DFT results

Task: estimate the r2SCAN with half a core hole result for an O atom (of a hydroxyl; neighbours Zn at 1.92 Å (which has 4 O), In at 2.18 Å (5 O); H at 0.990 Å; 0.99 Å from the defect) at interstitial H (charge +1; as a hydroxyl; nearest metals Zn at 2.4 Å, In at 2.5 Å, Ga at 2.5 Å, Ga at 2.5 Å and Zn at 2.6 Å) in amorphous oxide with a metal composition of In:Ga:Zn = 2:1:2 (broadening = 1 eV, energy calibrated to expt. ZnO peak) (remark: not checked against measurements; a learned potential made the glass).
Answer: O K-edge XAS cross section at the maximum of the sole peak 1.60 Mb